DFT results

r²SCAN+rVV10//rev-vdW-DF2 gives the reaction Ru(PhEt)(chd)* → Ru(cyclo[CH2CHCHCHCHCH])(PhEt)* + H* on Ru(10-15) precovered with 5.9 NH per nm² (1.69 nm² cell, PhEt: ethylbenzene, chd: 1,3-cyclohexadiene) (remark: the same calculation in rev-vdW-DF2 missed its lab check on clean surfaces' barriers; the barrier may be far too high, as the path may not begin at the reactant's lowest pose; the layer rearranges into a higher form than its reference, and a lower one may exist; the search may have missed a lower arrangement of the layer; the barrier may be too low, as DFT didn't follow the whole path; the clean surface was searched harder than the layer) an ETS(covered) − ETS(clean), both relative to the gas phase of 3.11 eV.

optB88-vdW//rev-vdW-DF2 predicts that the reaction TaBr5* + Si* → TaBr4* + SiBr* on Si-terminated TaSi2(10-12) precovered with 11.8 Si per nm² (1.53 nm² cell) (remark: the same calculation in rev-vdW-DF2 missed its lab check on clean surfaces' barriers; the clean surface was searched harder than the layer) has an ETS(covered) − ETS(clean), both relative to the gas phase of 0.23 eV.

rev-vdW-DF2 predicts that HCOOH* → HCOO* + H* on Ir(111) with 2.5 nm⁻² of preadsorbed N,N'-dimethylacetamidinate (1.61 nm² cell, Me-amd: N,N'-dimethylacetamidinate) (remark: this method missed its lab check on clean surfaces' barriers; the barrier may be too high, as the path starts above the reactants' lowest state; it binds differently on the clean surface; the clean surface's cell may differ in width) has an ETS(covered) − ETS(clean), both relative to the gas phase of -0.12 eV.

rev-vdW-DF2 gives the reaction (CH3)2NNH2* → N(CH3)2* + NH2* on Rh(111) precovered with 1.9 (MeCp) per nm² (simulation cell of 1.57 nm² in the surface plane) (remark: this method missed its lab check on clean surfaces' barriers; the clean surface's cell may differ in width) an ETS(covered) − ETS(clean), both relative to the gas phase of 0.42 eV.